Compound; Symmetry; System; Functional; Remark; Result
EtSH adsorbed on AlN(0001), with three F for every four top Al atoms; -; adsorbed as the whole molecule, 1.00 per square nanometre; r²SCAN+rVV10; "the slab has an unscreened polarization field; a bond of the surface opens"; "shortest bond length between an S atom of the adsorbate and an Al atom of the surface 2.39 angstrom; shortest H···F hydrogen-bond distance (adsorbate S-H donor) 1.85 angstrom; largest adsorption-induced change in S-C bond length 0.022 angstrom; largest adsorption-induced change in C-H bond length 0.015 angstrom; largest adsorption-induced change in S-H bond length 0.014 angstrom"
SiH2Cl2 adsorbed on Si-terminated TaSi2(10-12) precovered with 17.7 Ta per nm²; -; 1.53 nm² cell; rev-vdW-DF2; "the surface itself rearranges; an adsorbed state may be short-lived; it may split as it lands; the layer has a lower arrangement that the search missed"; "net Bader charge of the adsorbate -1.31 e; work function change upon adsorption, ΔΦ 0.06 eV; ω_max of the adsorbate (harmonic) 1421 cm⁻¹"
α-quartz SiO2; P3221; zirconium-carbon pair (ZrSi–CSi), charge -1, spin 1/2, about C1 symmetry, nucleus: O with 1 C at 1.31 Å and 1 Zr at 2.00 Å, 1.31 Å from the atom with the most spin; r²SCAN on HSE06 geometries; a lower, rearranged state exists; "electric quadrupole interaction constant eQV_zz/h of O-17 -7.65 MHz; Voronoi atomic spin population ρ 0.089 electrons"
an extra Ni atom in amorphous SrTiO3; -; charge 0, mean over cells; HSE06 on r²SCAN geometries; "not checked against measurements; a learned potential made the glass; an electronic state is unsure"; migration energy barrier to a distance of 10 Å, referenced to the lowest site 1.78 eV